DFT results

[one-shot HSE06 on r2SCAN+rVV10 orbitals and geometries] a free-standing (010) film of 6 cation layers cut from brookite (Pbca) TiO2, indexed on a 9.2 × 5.4 × 5.1 Å cell, with 5 H2O taken up on each face per 47 Å² cell (remark: this method missed its lab check; some molecules are loosely bound and turn easily; sensitive to the arrangement of H; the k-mesh can miss a band edge): ionization energy (IE) from the bulk VBM to the mean vacuum level of the two faces = 7.79 eV
[LAK on r2SCAN geometries] Ga-Zn-O in the amorphous phase (Ga:Zn at. ratio 5:1), O atom (bonded to 3 Ga; 3.09 Å from the defect) at interstitial H (charge -1; as a hydroxyl; nearest metals Ga at 2.4 Å, Ga at 2.5 Å, Ga at 2.8 Å, Ga at 3.0 Å and Ga at 3.2 Å) (remark: such values missed their lab check; a learned potential made the glass; metals trap two of the electrons; includes a lasting rearrangement of the glass): C_Q (e²qQ/h) of ¹⁷O = 6.15 MHz
[rev-vdW-DF2//r2SCAN+rVV10] MoO2Cl2-adsorbed hydroxylated m-ZrO2 (001) surface, 7.5 bridging OH groups/nm², 0.93 intact molecules per nm² (remark: not checked against measurements; partly dissociated, with a bond stretched by over 18%; distant slab atoms move, so it may depend on the cell's size): energy of adsorption, negative when adsorption is favorable = -1.65 eV
[HISS] wurtzite GaN in P63mc, F on N's site next to a vacancy of Ga, net spin 1 μB at charge +2 and 2 μB at charge +1 (remark: the spin is unsure; may be a broken-symmetry spin state; the carrier's state changes on the way, so the curve is extrapolated; from an extrapolated curve; such barriers missed their lab check, and real ones can be far lower): height of the crossing point above the initial-state minimum in the configuration coordinate diagram, electron capture at q = +2 = 2.19 eV
[r2SCAN+rVV10 with HSE06 band edges] cubic ordered AlSb0.75As0.25 in P-43m, B interstitial (B_{i}), chemically ordered alloy (remark: a lower state may be missing; a charge may not be stable): ZPL energy for hole capture by the 0 charge state = 0.98 eV, reorganization energy for hole capture by the q = 0 defect = 0.45 eV, mean phonon energy ħω for hole capture at q = 0 = 19 meV, lower-bound Huang-Rhys factor for capture of a hole by the defect with charge 0 = 23.8, classical nonradiative hole-trapping barrier (defect charge 0 before capture) = 0.15 eV, photoluminescence linewidth at 300 K for recombination of a valence-band hole with the defect in charge state 0 = 0.37 eV
[rev-vdW-DF2] OH-terminated α-cristobalite SiO2(101) with 4.9 single Si-OH groups per nm², band of the antisymmetric deformation of CH3 bonded to O (6 modes per cell) at the reacting site before the step O-Hf(OMe)3* + H2O → O-Hf(OH)(OMe)2* + MeOH (earlier: Hf(OMe)4 monomer binds at O-H and loses OMe as MeOH), cell area 1.6 nm² (remark: such values missed their lab check in r2SCAN+rVV10): intensity-weighted harmonic frequency ΣI_iω_i/ΣI_i = 1442 cm^-1
[r2SCAN meta-GGA] hexagonal AlTi2C in P63/mmc, Cl bound to the C vacancy, Cl coordination: 6 Ti, incl. E_f(V_C) vs. elemental C, Cl source: HCl, H2 released (remark: not checked against measurements): solution energy without ZPE correction = 2.64 eV, E_sol (with ZPE) = 2.66 eV
[r2SCAN meta-GGA] ferroelectric orthorhombic hafnium oxide, Ti–Si complex (Ti_{Hf}–Si_{Hf}), charge 0, C1 symmetry, local vibrational mode: the only one, mostly of atoms other than the defect's Si (remark: may lie within the host's longitudinal optical band): squared amplitude of the normalised mass-weighted eigenvector on one O atom at a distance of 1.73 Å from the defect Si = 0.29, squared amplitude of the normalized mass-weighted eigenvector on an O atom close to the defect = 0.26, squared amplitude of the normalised mass-weighted eigenvector on one O atom at a distance of 1.86 Å from the defect Si = 0.17, squared amplitude of the normalised mass-weighted eigenvector on one O atom at a distance of 1.71 Å from the defect Si = 0.06